Calculated properties

[HSE06 ΔSCF on r²SCAN+rVV10 geometries] amorphous InGaZnO4 with 6.9 OH per nm², surface Ga atom (bonded to 4 O, and to N of the adsorbate; 1.1 Å below the adsorbate-free surface's top heavy atom) beside the adsorbed product of the step O-In(NMe2)2* + H2O → O-In(NMe2)(OH)* + HNMe2 (earlier: In(NMe2)3 monomer binds at O-H and loses NMe2 as HNMe2), coverage 0.86 per nm² (remark: its lab check passed, but had no case like this; one small patch, and a learned potential made the glass; the surface is metastable, as it has a lower form; the product may have lower forms): core-level Ga 2p3/2 binding-energy shift (relative to the substrate's own line) = 0.16 eV